vdW-DF-cx gives anatase TiO₂ (space group No. 141) a calculated band gap of 2.0 eV. Experimentally, it has a band gap of 3.2 eV (anatase).
HISS gives LuGe (space group Cmcm) (on the lattice of YGe) a calculated band gap of 0.0 eV.
r2SCANh+SOC predicts that Nb₄Ir₄Ga₂BiSb (space group No. 82) ([110]–[001] shear strain: +4.5%) has a calculated band gap of 1.1 eV.
GGA-PBEsol gives Ni8CuAg (space group P4/m) (on the lattice of Pt8CuAg) a calculated band gap of 0.0 eV.